Calculated properties

ordered Al$_{2.5}$Ga$_{1.5}$N$_{3}$Sb [Cm, no. 8]; r2SCAN; average N-site bond length (4 nearest neighbors): 2.009 Å
ordered Ga$_{0.5}$Al$_{2.5}$P$_{2}$N [Cm, no. 8]; r2SCAN; average N-site bond length (4 nearest neighbors): 2.019 Å
Al$_{4}$NSb$_{3}$ [Cm, no. 8]; r2SCAN; average N-site bond length (4 nearest neighbors): 2.395 Å
CsTaN$_{2}$O$_{8}$ [C2/m, no. 12]; r2SCAN; average N-site bond length (4 nearest neighbors): 1.384 Å
Sc2In2N3F3 [C2]; r2SCAN; average N-site bond length (4 nearest neighbors): 2.165 Å
ordered Al$_{0.5}$In$_{1.5}$Ga$_{2}$N$_{3}$Sb [Pm, no. 6]; r2SCAN; average N-site bond length (4 nearest neighbors): 2.066 Å
In$_{2}$AlN$_{2}$As [Cm, no. 8]; r2SCAN; average N-site bond length (4 nearest neighbors): 2.106 Å
SrSnN$_{2}$O$_{8}$ [C2/m, no. 12]; HSE06; average N-site bond length (4 nearest neighbors): 1.365 Å